Computed values

compound & space group & theory & result \\
\hline
PSF$_{3}$ (thiophosphoryl trifluoride) & P2$_{1}$/c & r2SCAN+D4 & magnitude of the lattice energy 36.1 kJ/mol \\
Pa$_{2}$O$_{4}$S & R-3m & HSE06 & calculated min. direct gap 2.53 eV \\
Sr3NiScO6 & C2/c & r2SCAN+U & formation energy -2.87 eV/atom \\
LiYSe$_{2}$ & I4$_{1}$/amd & r²SCAN & density 4.51 g/cm3; energy above the convex hull of competing phases 15 meV/atom; cohesive energy E$_{c}$ 4.63 eV/atom \\
CrIr3 & Pm-3m & PBE & largest atomic magnetic moment 1.72 μ_B; saturation magnetization 0.25 T; absolute spin polarisation at the Fermi level 46 %; energy advantage of parallel spin alignment over the best alternative arrangement 84 meV per magnetic atom \\
AgI$_{2}$ & P-6m2 & PBE & volume per atom 37.0 Å^3/atom \\
RbTaBr6 & F-43m & HSEsol & net magnetic moment μ 0.00 μ_B/atom \\
KFeO & I4/mmm & r²SCAN & formation energy -1.06 eV/atom \\